First-principles data

[HSE06] single F-for-O substitution in a low-density model of amorphous InGaZnO4 at 5.24 g/cm³, mean over 3 sites with 1 Ga + 1 Zn around the defect's anion, Fermi level at the conduction band minimum, against ½F2 and ½O2 (remark: a learned potential made the glass; not checked against measurements; some of its traps are shallow in r2SCAN, and may ionise in a larger cell): formation energy in charge state -1 = 0.57 eV
[transition-state theory on r2SCAN+rVV10] clean (111) facet of Pt, reaction RuCp2 → Ru(C5H5)* + C5H5* (RuCp2 = bis(cyclopentadienyl)ruthenium), 1.07 nm² cell, gas at 10 Pa (remark: this method missed its lab check on sticking probabilities; a higher saddle may lie on the way; crowded by its periodic images; its electronic state is in doubt; the adsorbed molecule has a nearly broken bond): Arrhenius parameter Ea for the rate constant from the adsorbed state at 250 °C = 0.25 eV, log10(A / s⁻¹) for the reaction from the adsorbed state at 250 °C = 13.7, log10 k_fwd (k_fwd in s⁻¹, adsorbed reactant) at 250 °C = 11.3
[LAK on r2SCAN geometries] amorphous In-Zn-O with In:Zn = 2:1, O atom (bonded to 4 In; 3.64 Å from the defect) at an O vacancy holding one H (charge +1; as H on metal; the missing O was bonded to 3 In; nearest metals In at 2.0 Å, In at 2.1 Å, In at 2.8 Å, In at 3.3 Å and In at 3.7 Å) (remark: such values missed their lab check; a learned potential made the glass): ¹⁷O quadrupolar coupling constant C_Q = -2.78 MHz
[optB88-vdW//rev-vdW-DF2] dissociation of adsorbed HCHO into adsorbed HCO and H on the Co/Si-terminated CoSi(100) surface (remark: the same calculation in rev-vdW-DF2 missed its lab check): activation energy (Ea) relative to the adsorbed reactant state = 0.46 eV, transition-state energy relative to the gas-phase reactant = -0.99 eV